r²SCAN+DMFT at 600 K with a fixed double counting predicts that Co3Rh [P-6m2, no. 187] (double counting: fixed, kelvin: 600) has a magnetic-ion contribution to the states at the poorer edge of the DMFT gap (0 if there is no gap or a wide band sets it) of 0.00 %.

r²SCAN+DMFT at 600 K with a fixed double counting predicts that FeB-type manganese monoboride (double counting: fixed, kelvin: 600) has a magnetic-ion contribution to the states at the poorer edge of the DMFT gap (0 if there is no gap or a wide band sets it) of 0.00 %.

r²SCAN+DMFT at 600 K with a fixed double counting gives MnNiAs [F-43m] (double counting: fixed, kelvin: 600) a magnetic-ion contribution to the states at the poorer edge of the DMFT gap (0 if there is no gap or a wide band sets it) of 0.00 %.

r²SCAN+DMFT at 600 K with a fixed double counting gives CaMgNi4 [F-43m, no. 216] (double counting: fixed, kelvin: 600) a magnetic-ion contribution to the states at the poorer edge of the DMFT gap (0 if there is no gap or a wide band sets it) of 0.00 %.

r²SCAN+DMFT at 600 K gives V3AsTe3 [P63/m, no. 176] (double counting: following, kelvin: 600) a magnetic-ion contribution to the states at the poorer edge of the DMFT gap (0 if there is no gap or a wide band sets it) of 0.00 %.

r²SCAN+DMFT at 600 K with a fixed double counting gives ZrCoSi [Pnma, no. 62] (double counting: fixed, kelvin: 600) a magnetic-ion contribution to the states at the poorer edge of the DMFT gap (0 if there is no gap or a wide band sets it) of 0.00 %.

r²SCAN+DMFT at 600 K with a fixed double counting gives LaCo2Ge2 [I4/mmm, no. 139] (double counting: fixed, kelvin: 600) a magnetic-ion contribution to the states at the poorer edge of the DMFT gap (0 if there is no gap or a wide band sets it) of 0.00 %.

PBEsol+DMFT at 600 K with U = 7 eV gives Y2Ru2O7 [Fd-3m] (u: 7.0, double counting: following, kelvin: 600) a magnetic-ion contribution to the states at the poorer edge of the DMFT gap (0 if there is no gap or a wide band sets it) of 0.00 %.

r²SCAN+DMFT at 600 K with a fixed double counting gives ZrFe5Si3 [P4/mmm] (double counting: fixed, kelvin: 600) a magnetic-ion contribution to the states at the poorer edge of the DMFT gap (0 if there is no gap or a wide band sets it) of 0.00 %.

r²SCAN+DMFT at 600 K with a fixed double counting gives Fe2Si [P-3m1] (double counting: fixed, kelvin: 600) a magnetic-ion contribution to the states at the poorer edge of the DMFT gap (0 if there is no gap or a wide band sets it) of 0.00 %.

r²SCAN+DMFT at 600 K with a fixed double counting predicts that MnFeAl [P4/nmm, no. 129] (double counting: fixed, kelvin: 600) has a magnetic-ion contribution to the states at the poorer edge of the DMFT gap (0 if there is no gap or a wide band sets it) of 0.00 %.

r²SCAN+DMFT at 600 K with a fixed double counting gives FeCoP [Pnma, no. 62] (double counting: fixed, kelvin: 600) a magnetic-ion contribution to the states at the poorer edge of the DMFT gap (0 if there is no gap or a wide band sets it) of 0.00 %.

r²SCAN+DMFT at 600 K gives Ba3Ru2O7 [I4/mmm, no. 139] (double counting: following, kelvin: 600) a magnetic-ion contribution to the states at the poorer edge of the DMFT gap (0 if there is no gap or a wide band sets it) of 0.00 %.

r²SCAN+DMFT at 600 K with a fixed double counting gives La2Co2Te [P63/mmc] (double counting: fixed, kelvin: 600) a magnetic-ion contribution to the states at the poorer edge of the DMFT gap (0 if there is no gap or a wide band sets it) of 0.00 %.

r²SCAN+DMFT at 600 K with a fixed double counting predicts that antiperovskite Mn3SnN [Pm-3m, no. 221] (double counting: fixed, kelvin: 600) has a magnetic-ion contribution to the states at the poorer edge of the DMFT gap (0 if there is no gap or a wide band sets it) of 0.00 %.

r²SCAN+DMFT at 600 K with a fixed double counting predicts that YCoGe [Pnma, no. 62] (double counting: fixed, kelvin: 600) has a magnetic-ion contribution to the states at the poorer edge of the DMFT gap (0 if there is no gap or a wide band sets it) of 0.00 %.

r²SCAN+DMFT at 600 K with a fixed double counting predicts that FeCo10B3 [Fm-3m] (double counting: fixed, kelvin: 600) has a magnetic-ion contribution to the states at the poorer edge of the DMFT gap (0 if there is no gap or a wide band sets it) of 0.00 %.

r²SCAN+DMFT at 600 K with a fixed double counting predicts that B20 manganese silicide [P213, no. 198] (double counting: fixed, kelvin: 600) has a magnetic-ion contribution to the states at the poorer edge of the DMFT gap (0 if there is no gap or a wide band sets it) of 0.00 %.

r²SCAN+DMFT at 600 K with a fixed double counting predicts that FeGaAl [Pmmm, no. 47] (double counting: fixed, kelvin: 600) has a magnetic-ion contribution to the states at the poorer edge of the DMFT gap (0 if there is no gap or a wide band sets it) of 0.00 %.

r²SCAN+DMFT at 600 K with a fixed double counting predicts that MnAl3 [I4/mmm, no. 139] (double counting: fixed, kelvin: 600) has a magnetic-ion contribution to the states at the poorer edge of the DMFT gap (0 if there is no gap or a wide band sets it) of 0.00 %.

r²SCAN+DMFT at 600 K predicts that Hg2NiTeO6 [R-3, no. 148] (double counting: following, kelvin: 600) has a magnetic-ion contribution to the states at the poorer edge of the DMFT gap (0 if there is no gap or a wide band sets it) of 0.00 %.

r²SCAN+DMFT at 600 K with a fixed double counting predicts that Co13Pt3 [P-6m2, no. 187] (double counting: fixed, kelvin: 600) has a magnetic-ion contribution to the states at the poorer edge of the DMFT gap (0 if there is no gap or a wide band sets it) of 0.00 %.

r²SCAN+DMFT at 600 K with a fixed double counting gives Fe5CoGa6 [P2/m, no. 10] (double counting: fixed, kelvin: 600) a magnetic-ion contribution to the states at the poorer edge of the DMFT gap (0 if there is no gap or a wide band sets it) of 0.00 %.

r²SCAN+DMFT at 600 K predicts that InIrO4 [P21/c, no. 14] (double counting: following, kelvin: 600) has a magnetic-ion contribution to the states at the poorer edge of the DMFT gap (0 if there is no gap or a wide band sets it) of 0.00 %.